DFT results

Compound  Space group  Case  Functional  Result
Zr₄C₂SbSe  P6̄m2  -  r²SCAN  plasma frequency ωp 3.8 eV; vF,rms 0.49 ×10⁶ m/s; density of states at the Fermi level for both spins 0.40 per eV per atom; EPC constant λ 0.57; transport electron-phonon coupling constant 0.55; phonon energy at 50% of the integrated transport EPC strength λtr 18 meV
Ag₂B₂Se₃S  C2  hole carriers  HSE06+SOC  highest power factor normalised by the relaxation time at 300 K 24 ×10¹⁰ W/(m K² s); highest power factor normalised by the relaxation time at 600 K 59 ×10¹⁰ W/(m K² s); highest power factor normalised by the relaxation time at 900 K 85 ×10¹⁰ W/(m K² s)
Sr₂Ti₂As₂OF₂  I4/mmm  -  r²SCAN  atomic volume 17.8 Å³/atom
Sr₃VN₃  Cmcm  at T = 300 K  r²SCAN  force from third-order IFCs as % of that from second-order IFCs at classical thermal displacements 16; four-phonon share of heat-carrying phonon scattering in per cent 13; percentage contribution of tunneling to thermal conductivity 6